DFT results

Calculations on Mo self-diffusion along the Σ19 (116)[1-10] symmetric tilt grain boundary in bcc Mo with RPBE (remark: the same calculation in r2SCAN missed its lab check) yield a vacancy formation energy of Mo of 0.98 eV and a formation energy of the Mo self-interstitial atom (SIA) of 0.32 eV.